Simulation summary

crystal & space group & theory & result \\
\hline
Zr3ZnC & Cmmm & DFT-r2SCAN & average partial charge on zirconium by Bader partitioning 1.26 e; average partial charge on zinc by Bader partitioning -1.47 e; average partial charge on carbon by Bader partitioning -2.28 e \\
FeIrAs6 & C2/m & DFT-r2SCAN & average partial charge on iron by Bader partitioning 0.41 e; average partial charge on iridium by Bader partitioning -0.28 e; average partial charge on arsenic by Bader partitioning -0.02 e \\
LuUO4 & R-3m & r2SCAN+U & average partial charge on lutetium by Bader partitioning 2.26 e; average partial charge on uranium by Bader partitioning 2.87 e; average partial charge on oxygen by Bader partitioning -1.28 e \\
Ti8MoSi2 & C2/m & DFT-r2SCAN & average partial charge on titanium by Bader partitioning 0.83 e; average partial charge on molybdenum by Bader partitioning -2.18 e; average partial charge on silicon by Bader partitioning -2.23 e \\
K3OsBr2F6 & C2/m & DFT-r2SCAN & average partial charge on potassium by Bader partitioning 0.88 e; average partial charge on osmium by Bader partitioning 2.76 e; average partial charge on bromine by Bader partitioning -0.82 e; average partial charge on fluorine by Bader partitioning -0.62 e \\
CuAuSn3 & P-1 & DFT-r2SCAN & average partial charge on copper by Bader partitioning -0.29 e; average partial charge on gold by Bader partitioning -0.76 e; average partial charge on tin by Bader partitioning 0.35 e \\
PrGa2Al2 & I4/mmm & DFT-r2SCAN & average partial charge on praseodymium by Bader partitioning 1.38 e; average partial charge on gallium by Bader partitioning -1.78 e; average partial charge on aluminum by Bader partitioning 1.09 e \\
Y2MnSi2 & C2/m & DFT-r2SCAN & average partial charge on yttrium by Bader partitioning 1.54 e; average partial charge on manganese by Bader partitioning 0.03 e; average partial charge on silicon by Bader partitioning -1.56 e \\